Computed values

## Au₂Cl₃P₃Ta₂ (space group Amm2, No. 38)
DFT (PBE) results
formation energy: -0.37 eV per atom

## ordered In₀.₅Ga₀.₅P (space group P4̄m2, No. 115)
DFT (PBE) results
formation energy: -0.30 eV per atom

## Cl₆K₂RbSc (space group Fm3̄m, No. 225)
r2SCAN meta-GGA results
formation energy: -2.26 eV per atom

## CdSe₂Sn₂Te (space group C2, No. 5), C2 ordered phase, 50% dissimilar pairs
SCAN results
remark: doubtful: it includes the strain energy of another functional's geometry
formation energy: -0.34 eV per atom

## ordered GaAs₀.₂₅Sb₀.₇₅ (space group R3m, No. 160)
SevenNet-0 (machine-learned potential) results
formation energy: -0.17 eV per atom

## MoO₉W₂ (space group Cmmm, No. 65)
DFT (PBE) results
formation energy: -2.05 eV per atom

## CoCu₂Sn (space group Pmmn, No. 59)
PET-OMat-S (machine-learned potential) results
formation energy: 0.09 eV per atom

## Ag₂Co₃Cu (space group P3m1, No. 156)
DFT (PBE) results
formation energy: 0.26 eV per atom

## GaAl2N3 (space group Pmmn)
DFT (PBE) results
remark: doubtful: it includes the strain energy of another functional's geometry
formation energy: -0.83 eV per atom

## AgBiCl₆Cs₂ (space group P4/mmm, No. 123)
DFT (PBEsol) results
formation energy: -1.33 eV per atom

## ScTaO4 (space group P21/c)
MS2 results
remark: doubtful: it includes the strain energy of another functional's geometry
formation energy: -3.32 eV per atom

## F₆K₅Li (space group P3̄m1, No. 164)
DFT (PBE) results
formation energy: -2.68 eV per atom

## ClNTi₂ (space group P6̄m2, No. 187)
PET-OMat-S (machine-learned potential) results
formation energy: -1.14 eV per atom

## In4Sb3P (space group P-43m)
r2SCAN meta-GGA results
formation energy: -0.24 eV per atom

## BaSrHfTiO6 (space group F-43m)
r2SCAN meta-GGA results
formation energy: -3.53 eV per atom

## Nb₂P₃Ta (space group Cm, No. 8)
PET-OMat-S+D3(BJ) (machine-learned potential) results
formation energy: -1.04 eV per atom

## GeHf₂O₈Zr (space group Pmm2, No. 25)
DFT (PBE) results
remark: doubtful: it includes the strain energy of another functional's geometry
formation energy: -2.88 eV per atom

## Sc4YN5 (space group R-3m)
DFT (PBE) results
remark: doubtful: it includes the strain energy of another functional's geometry
formation energy: -1.84 eV per atom

## full-Heusler Cu₂InMn
DFT (PBE) results
formation energy: 0.07 eV per atom

## Mg4HfSiO8 (space group F-43m)
DFT (PBE) results
formation energy: -2.87 eV per atom

## C₃SiV₄ (space group P6₃/mmc, No. 194)
DFT (PBEsol) results
formation energy: -0.60 eV per atom

## ordered AlAs₀.₅Sb₀.₅ (space group P3m1, No. 156)
PBE+D3(BJ) results
remark: doubtful: it includes the strain energy of another functional's geometry
formation energy: -0.21 eV per atom

## Al₃Ba₃LaO₁₂Ta (space group Amm2, No. 38)
PW91 results
remark: doubtful: it includes the strain energy of another functional's geometry
formation energy: -2.94 eV per atom

## AgCoCu₂ (space group Cmmm, No. 65)
DFT-LDA results
remark: doubtful: it includes the strain energy of another functional's geometry
formation energy: 0.35 eV per atom

## BiLaO₈V₂ (space group I4̄m2, No. 119)
DFT (PBEsol) results
formation energy: -2.58 eV per atom

## monoclinic HfO2 (space group P21/c)
DFT-LDA results
remark: doubtful: it includes the strain energy of another functional's geometry
formation energy: -3.90 eV per atom
measured: formation enthalpy = -1144.7 kJ/mol, or -3.9547 eV/atom (monoclinic, 298 K)

## GaInNSb (space group Cm, No. 8)
r²SCAN+rVV10 results
formation energy: -0.03 eV per atom

## CdO₆Zn₅ (space group P3m1, No. 156)
MACE-MPA-0 (machine-learned potential) results
formation energy: -1.48 eV per atom

## ordered Ga₀.₅In₀.₅N (space group P4/mmm, No. 123)
PET-MAD-S 1.6 (machine-learned potential) results
formation energy: 0.05 eV per atom

## O₆PbSc₂Sn (space group P4/mmm, No. 123)
r2SCAN meta-GGA results
formation energy: -2.06 eV per atom

## CoFeNi₂ (space group Pmma, No. 51)
MACE-MPA-0 (machine-learned potential) results
formation energy: -0.06 eV per atom

## Ga₂N₃Y (space group P2₁/m, No. 11)
DFT-LDA results
formation energy: -0.88 eV per atom